DFT results

Task: estimate the harmonic transition-state theory on RPBE//rev-vdW-DF2 result for CHCCHCCCHCO* dissociation into CHCCHCCCH* and CO* on Ru(10-11).
Answer: log10 of the forward rate constant in s⁻¹ (200 °C) 3.8, log10 of the forward rate constant in s⁻¹ (300 °C) 5.5, log10 of the forward rate constant in s⁻¹ (400 °C) 6.7 and log10 of the backward rate constant in s⁻¹ (300 °C, per site at unit coverages) 0.6

Q: What does harmonic transition-state theory on optB88-vdW//rev-vdW-DF2 give for C2H5* dissociation into CH3* and CH2* on Mo(111) (remark: the same calculation in rev-vdW-DF2 missed its lab check on barriers)?
A: The log10 of the forward rate constant in s⁻¹ (200 °C) is 2.3, the log10 of the forward rate constant in s⁻¹ (300 °C) is 4.2, the log10 of the forward rate constant in s⁻¹ (400 °C) is 5.6 and the log10 of the backward rate constant in s⁻¹ (300 °C, per site at unit coverages) is 2.4.